DFT results

Compound  Case  Functional  Remark  QCC C_Q for In-115 [MHz]
amorphous InGaZnO₄ (a-InGaZnO₄)  In atom (bonded to 5 O at 2.10 to 2.20 Å), sample 2, generated by quenching, no defect introduced  HSE06 on r2SCAN geometries  such values missed their lab check, which had only other elements; a learned potential made the glass  199